Calculated properties

compound	symmetry	method	remark	net magnetic moment μ [μ_B/atom]	observed
HoFeAl	#38	DFT-r2SCAN	4f moments left out	0.2	HoFeAl (MgZn2 type, P63/mmc): saturation moment per atom = 2.7 μB
2H delafossite copper aluminum oxide	-	DFT-PBEsol	-	0.0	-
BaSrLuBiO6	#7	r2SCAN+rVV10	-	0.0	-
SrV2O5	#59	DFT-r2SCAN	-	0.0	-
Ba4Pt	#10	r2SCAN+rVV10	the magnetic order is undecided	0.1	-
Ag4TeS5	#8	r2SCAN+rVV10	-	0.0	-
Be7NiAl8Si8N24	#1	DFT-r2SCAN	the magnetic order is undecided	0.0	-
La2PtO4	#64	DFT-r2SCAN	-	0.0	-
monoclinic niobium ditelluride	-	DFT-r2SCAN	-	0.0	-
Zr8C4N3	#166	DFT-r2SCAN	-	0.0	-
Ba3RuO6	P21/c	r2SCAN+rVV10	-	0.0	-
Sr3CaGa8(SeO3)16	#1	DFT-HSE06	-	0.0	-